Simulation summary

compound  symmetry  case  theory  remark  result
melilite-type MnSr2Ge2OS6  -  Sb-for-Ge substitution, site fraction 1/8  DD-r2SCANH  not the ground state  theoretical HOMO-LUMO gap 1.999 eV; total magnetic moment per cell 19 μB; maximum local spin moment 4.461 μB
rhombohedral ZnCd3Se2Te2  R3m, No. 160  neutral Cd vacancy (next to 3 Se and 1 Te), 32 atoms per supercell  hybrid DFT (HSE06)  doubtful: the run may have ended in a false, metastable or unconverged electronic or spin state  theoretical HOMO-LUMO gap 0.000 eV
tetragonal ThNAt  P4/nmm, No. 129  neutral H in an interstitial position, 24 atoms per supercell  DSH  -  theoretical HOMO-LUMO gap 2.040 eV; total magnetic moment per cell 1 μB; maximum local spin moment 0.284 μB
Sn4SeTe3  Cmmm  -  hybrid DFT (HSE06)  -  theoretical HOMO-LUMO gap 0.034 eV
trigonal Ti2Hf2S5Se3  P3m1, No. 156  Lu-for-Hf substitution (site 1 of 2), site fraction 1/8  r2SCAN+D3(BJ)  -  theoretical HOMO-LUMO gap 0.000 eV
CuSiO3  Pmma  -  hybrid DFT (HSE06)  not the ground state  theoretical HOMO-LUMO gap 3.804 eV; maximum local spin moment 0.752 μB
rhombohedral Al3Ga4As6Sb  R3m, No. 160  Zn-for-Ga substitution (site 1 of 4), site fraction 1/12  hybrid DFT (HSE06)  -  theoretical HOMO-LUMO gap 0.000 eV
K6CuSi2O8  P-1  P substituting for O (site 4 of 4), 1 in 16  hybrid DFT (HSE06)  doubtful: two programs disagree under PBEsol  theoretical HOMO-LUMO gap 1.606 eV; total magnetic moment per cell 3 μB
hexagonal Ga3P2As  P63mc, No. 186  neutral P vacancy (site 1 of 2), 36 atoms per supercell  M08-SO  -  theoretical HOMO-LUMO gap 0.000 eV; maximum local spin moment 0.155 μB
tetragonal yttrium gold oxide YAuO  P4/nmm, No. 129  -  WC  -  theoretical HOMO-LUMO gap 0.000 eV
tetragonal magnesium germanium arsenide (MgGeAs2)  I-42d, No. 122  W-for-Mg substitution, site fraction 1/10  DFT (PBEsol)  -  theoretical HOMO-LUMO gap 0.295 eV
trigonal hafnium tin platinum selenide HfSn2PtSe8  P3m1, No. 156  Nb-for-Sn substitution (site 1 of 2), site fraction 1/6  r2SCAN+D3(BJ)  -  theoretical HOMO-LUMO gap 0.000 eV
monoclinic hafnium vanadium oxide HfVO4  C2/m, No. 12  N-for-O substitution (site 1 of 4), site fraction 1/24  hybrid DFT (HSE06)  -  theoretical HOMO-LUMO gap 3.017 eV; total magnetic moment per cell 5 μB; maximum local spin moment 0.793 μB
cubic intermetallic YCu4In  F-43m, No. 216  -  MS1  -  theoretical HOMO-LUMO gap 0.000 eV
monoclinic magnesium metavanadate (MgV2O6)  C2/m, No. 12  Se-for-vanadium substitution, site fraction 1/6  DD-r2SCANH  -  theoretical HOMO-LUMO gap 2.603 eV; total magnetic moment per cell 1 μB; maximum local spin moment 0.145 μB
In3Al4As4Sb3  Cm  Ge substituting for Al (site 4 of 4), 1 in 12  DFT (r2SCAN)  -  theoretical HOMO-LUMO gap 0.000 eV
hexagonal indium aluminum arsenide In2AlAs3  P63mc, No. 186  Sn-for-In substitution (site 1 of 2), site fraction 1/16  hybrid DFT (HSE06)  -  theoretical HOMO-LUMO gap 0.000 eV
orthorhombic uranium platinum silicide UPt2Si2  Fmmm, No. 69  Nb-for-U substitution, site fraction 1/6  DFT (PBEsol)  doubtful: the moment doesn't fit the electron count, so bands are partly filled on this k-mesh  theoretical HOMO-LUMO gap 0.000 eV
La6P3As2Bi  P-1  -  DFT-LDA  -  theoretical HOMO-LUMO gap 0.000 eV
FeSeO3F  P21/c  neutral Se vacancy, 48-atom cell  DFT (PBEsol)  not the ground state  theoretical HOMO-LUMO gap 0.153 eV
tetragonal magnesium germanium phosphide (MgGeP2)  I-42d, No. 122  Pt-for-Mg substitution, site fraction 1/8  hybrid DFT (HSE06)  -  theoretical HOMO-LUMO gap 0.798 eV
α-GeSe  Pnma  Rh substituting for Ge, 1 in 16  HSEsol  -  theoretical HOMO-LUMO gap 0.702 eV; total magnetic moment per cell 1 μB; maximum local spin moment 0.560 μB
orthorhombic ZnCd3SeTe3  Pmm2, No. 25  Sb-for-Cd substitution (next to 1 Se and 3 Te), site fraction 1/12  CAM-B3LYP  -  theoretical HOMO-LUMO gap 3.183 eV; total magnetic moment per cell 1 μB; maximum local spin moment 0.461 μB
rhombohedral indium gallium aluminum phosphide In5GaAlP7  R3m, No. 160  neutral Al-on-P antisite defect (site 3 of 7), 42 atoms per supercell  SCAN0  -  theoretical HOMO-LUMO gap 0.000 eV
LiOH  P4/nmm  neutral H vacancy, 24-atom cell  B1WC  -  theoretical HOMO-LUMO gap 2.603 eV; total magnetic moment per cell 1 μB; maximum local spin moment 0.719 μB
monoclinic Al3In3PAs5  Pm, No. 6  Si-for-Al substitution (next to 3 As and 1 P), site fraction 1/6  hybrid DFT (HSE06)  -  theoretical HOMO-LUMO gap 0.000 eV
monoclinic AlGa2B3As6  Cm, No. 8  neutral native B interstitial, 48 atoms per supercell  DFT (PBEsol)  doubtful: it relaxed to a cell whose proportions differ from the given one's by over 8%  theoretical HOMO-LUMO gap 0.000 eV
orthorhombic copper germanate  Pmma, No. 51  Bi-for-Ge substitution, x_Bi = 12.5%  HSE06+D3(BJ)  not the ground state  theoretical HOMO-LUMO gap 1.383 eV; total magnetic moment per cell 6.997 μB; maximum local spin moment 0.755 μB
monoclinic zinc sulfide (ZnS)  Cm, No. 8  Ge-for-S substitution (site 4 of 5), site fraction 1/20  hybrid DFT (HSE06)  -  theoretical HOMO-LUMO gap 0.000 eV
monoclinic ordered Ge0.75Si0.25  C2/m, No. 12  Al-for-Ge substitution (site 2 of 6), x_Al = 8.33%  SCAN  -  theoretical HOMO-LUMO gap 0.000 eV
magnesium metasilicate post-perovskite  -  Cr-for-Si substitution, x_Cr = 25%  r2SCAN+SOC  -  theoretical HOMO-LUMO gap 0.602 eV
triclinic Ga7InP2As6  P1, No. 1  neutral As vacancy (site 1 of 6), 32 atoms per supercell  PBEsol+D3(BJ)  -  theoretical HOMO-LUMO gap 0.000 eV